DFT results

F-covered Al(111) at a coverage of 29.0 F atoms/nm², starting from the clean surface, in-plane supercell area: 0.83 nm2 | r2SCAN+rVV10 (remark: a rebuilt layer, which a real surface needn't reach; from a provisional projection) | mean ICOHP before the modification step for the back bonds to aluminum that remain intact, at a lifted surface aluminum atom bonded to 6 of the added fluorine atoms -2.21 eV | avg. ICOHP, intact back bonds to Al (modified surface, lifted surface Al bonded to 6 added F) -0.69 eV
clean RuAl(110) surface after uptake of 12.0 H atoms/nm², in-plane supercell area: 1.00 nm2 | r2SCAN+rVV10 (remark: from a provisional projection; r2SCAN+rVV10's magnetism here may be an artefact) | initial-state average ICOHP of the back bonds to Al left unbroken, for surface Ru that gains 2 added H neighbors -1.94 eV | mean ICOHP of the intact Ru–Al back bonds after modification, for surface Ru bonded to 2 added H -1.77 eV